Simulation summary

Crystal	Space group	System	Method	Remark	Result	experiment
Au	Fm-3m	(110) surface, 5.7 Å film	DFT-r2SCAN	-	surface energy γ 1.07 J m-2	Au (Fm-3m): mean surface energy = 1.4 J/m² (solid-vapor)
Re1 S1 Te1	F-43m, #216	-	DFT-r2SCAN	-	E_f -0.44 eV per atom	-
Al2AsP	P3m1	(11-20) surface, 7.8 Å film	rSCAN	-	conduction band minimum below the vacuum level 3.92 eV	-
ordered InP0.5Sb0.5	P-4m2, #115	Sn_Sb center, 1 of 8 replaced	DFT (LDA)	doubtful: it includes the strain energy of another functional's geometry	substitutional energy 0.81 eV	-
WMoN2	P63/mmc	(11-20) surface, 5.6 Å film	DFT (LDA)	-	near-Fermi-level density of states (DOS, window half-width ≈ 0.2 eV) 0.547 states/eV per atom	-
Al2 Ga1 Sb3	Imm2, #44	(0 1 0) face, 19.8 Å slab	DFT-PBE	-	mean nearest-neighbour distance 2.688 Å; slab thickness between the outermost nuclei 18.17 Å; shortest interatomic contact 2.666 Å	-
Bi1 Sb3 Se3 Te3	Pm, #6	atomically thin sheet, layer number N = 1	HSE06@PBE	doubtful	conduction band minimum below the vacuum level 4.04 eV	-
Hf1 S5 Se1 Sn2	Cm, #8	atomically thin sheet, layer number N = 1	PET-OMAD-S+D3(BJ) (machine-learned potential)	-	E_f -0.75 eV per atom	-
BaSnS2	P21/c	(010) surface, 12.5 Å film	SevenNet-0 (machine-learned potential)	-	surface energy γ 0.14 J m-2	-
Hf1 O6 Si1 Zr1	P1, #1	-	DFT-PBEsol	-	volume per atom 20.3 Å3/atom	-
Hf1 S1 Se1	P6_3mc, #186	atomically thin sheet, 2-layer-thick film	PBE+D3(BJ)	-	mean nearest-neighbour distance 2.603 Å; thickness excluding van der Waals radii 9.516 Å; average interlayer spacing 6.264 Å	-
B1 MgO	-	(0 0 1) face, 4.2 Å slab	DFT-r2SCAN	-	conduction band minimum below the vacuum level 1.60 eV	MgO (Fm-3m): electron affinity = 1 eV
Cu1 La1 O1 S1	P4/nmm, #129	(1 0 0) face, 6.0 Å slab	PBEsol+U+D3	-	conduction band minimum below the vacuum level 2.71 eV	-
kesterite Cu2ZnSnSe4	I-4	-	DFT-PBEsol	-	cell parameter a 5.674 Å; lattice parameter c 11.30 Å	a = 5.681 Å (tetragonal)
ordered InSe0.5S0.5	P6_3mc, #186	-	PET-OMat-S+D3(BJ) (machine-learned potential)	-	incompressibility 32 GPa	-
Mo4S3Se4Te	Pm	neutral S vacancy (site 3 of 3), 24-atom cell	r²SCAN+D3(BJ)	-	avg. 1NN radial relaxation around the defect (+ outward, − inward) -0.027 Å; maximum host-atom displacement 0.081 Å	-
CdZnO2	P3m1	neutral Cd-on-Zn antisite (site 2 of 2), 32-atom cell, from the pure elements	PBEsol+D3	doubtful: it includes the strain energy of another functional's geometry	defect formation energy 0.67 eV	-
Co1 Fe1 Ni1	C2/m, #12	(1 0 0) face, 11.9 Å slab	DFT (LDA)	-	largest atomic spin magnetic moment 1.693 μB	-
F6 K2 Ti1	P-3m1, #164	(10-10) face, 5.0 Å slab	PET-MAD-S 1.6 (machine-learned potential)	-	surface energy γ 0.31 J m-2	-
orthorhombic tridymite (SiO2)	C2221	(110) surface, 4.4 Å film	HSE06@PBE	-	ionisation energy 9.74 eV	SiO2 (amorphous): ionisation energy = 9.4 eV
S1 Ti1	P-6m2, #187	Pb_Ti center, 1 of 18 replaced	vdW-DF-cx	doubtful: it includes the strain energy of another functional's geometry	substitutional energy 5.59 eV	-
MoRh	P-6m2	(11-20) surface, 6.9 Å film	DFT-PBEsol	-	surface energy γ 3.10 J m-2	-
chalcopyrite CuGaS2	-	-	vdW-DF-C09	-	theoretical width of the largest electronic gap close to E_F 0.957 eV; theoretical occupied-unoccupied gap 0.957 eV	band gap = 2.4 eV
HfVSi4	Amm2	(010) surface, 8.9 Å film	DFT-r2SCAN	-	E_vac − E_F 4.53 eV	-
Al5As3Sb2	R3m	-	DFT-PBE	-	E_f -0.33 eV per atom	-
wurtzite InP	P6_3mc, #186	(10-10) face, 14.6 Å slab	HSE06@PBE	-	ionisation energy 5.53 eV	InP (F-43m): ionisation energy = 5.7 eV (sum of gap and electron affinity)
Pt1 Sb1 Sr1	P-6m2, #187	neutral V_Sb center, (0001) biaxial strain ε = +0.75% (indexed on the ordered crystal's axes), 24 atoms per cell	DFT-PBEsol	-	near-Fermi-level density of states (DOS, window half-width ≈ 0.4 eV) 0.533 states/eV per atom	-
wurtzite AlP	-	-	PET-OMat-S (machine-learned potential)	-	VRH shear modulus G 46.36 GPa; VRH Young's modulus 117.3 GPa; elastic constant C11 150.8 GPa; elastic constant C12 59.34 GPa; elastic constant C13 39.02 GPa; elastic constant C33 171.6 GPa	-
L12 TiZn3	Pm-3m, #221	(1 1 1) face, 6.7 Å slab	DFT-PBEsol	-	surface energy γ 1.68 J m-2	-
Li1 Mg1 Sn1	F-43m, #216	(1 1 0) face, 6.7 Å slab	DFT (LDA)	-	E_vac − E_F 3.25 eV	-
ordered Mg0.5Zn0.5O	Pmn2_1, #31	Li_Zn center, 1 of 8 replaced	DFT-PBE	-	substitutional energy 0.83 eV	-
CdCuSe2	R3m	-	DFT-PBEsol	-	near-Fermi-level density of states (DOS, window half-width ≈ 0.2 eV) 0.551 states/eV per atom; mean Fermi speed 4.188 10⁵ m/s	-